Simulation summary

With r2SCAN+SOC, we obtain for Al2GaPSb2 (space group Imm2) (remark: doubtful: it includes the strain energy of another functional's geometry) a formation enthalpy of -0.34 eV atom⁻¹.
Calculations on Ti3Zr2Hf2N7 (space group R3m) with r2SCAN meta-GGA yield a formation enthalpy of -1.89 eV atom⁻¹.
Calculations on CrYLaN4 (space group P21/m) with DFT (PBEsol) yield a formation enthalpy of -1.28 eV atom⁻¹.
With GAM, we obtain for Al6CuNiPt2 (space group Cm) (remark: doubtful: it includes the strain energy of another functional's geometry) a formation enthalpy of -0.29 eV atom⁻¹.
Calculations on magnesium boron nitride (space group P4/mmm) with DFT (PBEsol) yield a formation enthalpy of -0.90 eV atom⁻¹.
With OFR2, we obtain for PdPtNi2Si4 (space group Pm) a formation enthalpy of -0.54 eV atom⁻¹.
Calculations on NbHf5B4 (space group P4/m) with DFT-LDA (remark: doubtful: it includes the strain energy of another functional's geometry) yield a formation enthalpy of -0.52 eV atom⁻¹.
With DFT (PBEsol), we obtain for Ta3Al (space group Cmcm) a formation enthalpy of -0.14 eV atom⁻¹. As measured, Ta3Al (phase not stated) has a formation enthalpy of -0.0964 eV/atom (298 K, Knudsen effusion mass spectrometry).
Calculations on molybdenum monoboride (space group Pnma) with HSE06 hybrid DFT yield a formation enthalpy of -0.50 eV atom⁻¹. When MoB (phase not stated) is measured, the formation enthalpy is -88 kJ/mol.
With HSE06 hybrid DFT, we obtain for β′-MoO3 (space group P21/c) (remark: doubtful) a formation enthalpy of -1.88 eV atom⁻¹. Measurements on MoO3 (orthorhombic MoO3 type, Pnma) find a formation enthalpy of -180.3 kcal/mol (298 K).
Calculations on NiVBaP2 (space group I-4m2) with HSE06 hybrid DFT (remark: doubtful: it includes the strain energy of another functional's geometry) yield a formation enthalpy of -1.04 eV atom⁻¹.
With r2SCAN+rVV10, we obtain for InCuCoNb (space group F-43m) a formation enthalpy of -0.02 eV atom⁻¹.